Computed values

We ran r²SCAN on a Ga atom (neighbours O at 1.90, 1.94, 1.98 and 1.98 Å; H at 1.61 Å; nearest metal In at 2.97 Å; 1.61 Å from the defect) at an O vacancy holding one H (charge -1; as H on metal; the missing O was bonded to 2 In, 1 Ga and 1 Zn; nearest metals In at 2.1 Å, Ga at 2.1 Å, Zn at 2.2 Å, In at 2.3 Å and Zn at 3.3 Å) in amorphous InGaZnO4 (remark: such values missed their lab check; a learned potential made the glass; it may ionize in a larger cell; metals trap two of the electrons, and in HSE06 such forms are almost never as stable as charge +1) and found that its C_Q(⁷¹Ga) is 13.9 MHz and its quadrupolar asymmetry is 0.69.